{"compound": "Ca3LaAl8", "space_group": "R3m", "system": "Ta substituting for Ca (next to 12 Al, 3 Ca and 1 La), 8.33% Ta", "method": "DFT (PBEsol)", "electronic DOS in a window of about ±0.4 eV centered on the Fermi energy [states/eV per atom]": 0.512}
{"compound": "BaCd₄Sr", "space_group": "F4̄3m", "method": "AM05", "electronic DOS in a window of about ±0.4 eV centered on the Fermi energy [states/eV per atom]": 0.698}
{"compound": "B₂CCoRhY", "space_group": "I4̄m2", "method": "OFR2", "remark": "doubtful: the average over energy may be far from the value at the Fermi level itself, and can even change the other way", "electronic DOS in a window of about ±0.4 eV centered on the Fermi energy [states/eV per atom]": 0.665}
{"compound": "infinite-layer CuO₂Sr", "system": "La_{Sr}, 1 in 8", "method": "r2SCAN+D4+SOC", "electronic DOS in a window of about ±0.4 eV centered on the Fermi energy [states/eV per atom]": 0.166}
{"compound": "Cr₄CuInS₈", "space_group": "F4̄3m", "system": "Sn_{Cr}, 1 in 8", "method": "DFT-LDA", "electronic DOS in a window of about ±0.4 eV centered on the Fermi energy [states/eV per atom]": 0.167, "spin polarisation in the vicinity of the Fermi level [%]": -15.42, "total spin magnetic moment of the cell [μ_B]": 20, "maximum atom-resolved spin moment [μ_B]": 2.779}
{"compound": "Al₂Co", "space_group": "P4/mmm", "system": "Si_{Al}, 1 in 16", "method": "TM", "electronic DOS in a window of about ±0.4 eV centered on the Fermi energy [states/eV per atom]": 0.463}
{"compound": "V₂W", "space_group": "Fd3̄m", "system": "Cr_{V}, 1 in 16", "method": "HSE06 hybrid DFT", "electronic DOS in a window of about ±0.4 eV centered on the Fermi energy [states/eV per atom]": 0.455}
{"compound": "Al₂Ti", "space_group": "Cmmm", "system": "Ru_{Al} (site 1 of 3), 4.17% Ru", "method": "v2-sregTM", "electronic DOS in a window of about ±0.4 eV centered on the Fermi energy [states/eV per atom]": 0.545}
{"compound": "C₄MoTi₆V", "space_group": "R3m", "method": "BLYP", "electronic DOS in a window of about ±0.4 eV centered on the Fermi energy [states/eV per atom]": 0.788}
{"compound": "TiO", "space_group": "P-62m", "method": "optB88-vdW", "electronic DOS in a window of about ±0.4 eV centered on the Fermi energy [states/eV per atom]": 0.245}
{"compound": "Ga₂MgZr", "space_group": "P4/mmm", "method": "HSE06 hybrid DFT", "electronic DOS in a window of about ±0.4 eV centered on the Fermi energy [states/eV per atom]": 0.260}
{"compound": "RuV₈", "space_group": "I4/mmm", "method": "r2SCAN+rVV10", "electronic DOS in a window of about ±0.4 eV centered on the Fermi energy [states/eV per atom]": 1.176}
{"compound": "Pt5PdGe2Si", "space_group": "Cm", "system": "neutral Pt vacancy (site 2 of 3), 27-atom cell", "method": "N12", "electronic DOS in a window of about ±0.4 eV centered on the Fermi energy [states/eV per atom]": 0.252}
{"compound": "In₅LaRu", "space_group": "P4/mmm", "system": "neutral La_{In} (11-fold site), 28-atom cell", "method": "DFT (PBEsol)", "electronic DOS in a window of about ±0.4 eV centered on the Fermi energy [states/eV per atom]": 0.467}
{"compound": "Co2PtCu4Al3", "space_group": "P3m1", "system": "Zn substituting for Cu (site 4 of 4), 1 in 12", "method": "DFT (PBEsol)", "electronic DOS in a window of about ±0.4 eV centered on the Fermi energy [states/eV per atom]": 0.793, "spin polarisation in the vicinity of the Fermi level [%]": -19.10, "total spin magnetic moment of the cell [μ_B]": 2.32, "maximum atom-resolved spin moment [μ_B]": 0.988}
{"compound": "MoTaW₂", "space_group": "P4mm", "method": "MS0", "electronic DOS in a window of about ±0.4 eV centered on the Fermi energy [states/eV per atom]": 0.431}